[DFT-LDA] BaMgAu(101) surface (P4/nmm), 11.9 Å slab: density of states within about 0.2 eV of the Fermi level = 0.800 states/eV per atom
[DFT (PBEsol)] Ba2CaFeO6 (Fm-3m), (110) surface, 11.5 Å film: work function = 5.0 eV